Calculated properties

compound, system, theory, remark, E_ad (negative values indicate attraction to the surface) [eV]
"W(NtBu)2(NMe2)2 adsorbed on bare α-quartz SiO2(0001), closed by siloxane bridges", "coverage 0.70 per nm², intact", r2SCAN+rVV10, not checked against measurements, -0.72
"ZrBr4 adsorbed on hydroxylated α-Al2O3(0001), with 15.3 bridging OH per nm²", "coverage 0.73 per nm², intact", r2SCAN+rVV10, not checked against measurements, -2.75
NH2 on am-HfO2 with a surface OH concentration of 6.7×10¹⁴ cm⁻², "molecular adsorbate, areal density 0.84 nm⁻²", HSE06-D3//r2SCAN+rVV10, "not checked against measurements; one small patch, and a learned potential made the glass; at best metastable, as a reacted form is lower in r2SCAN+rVV10", -0.87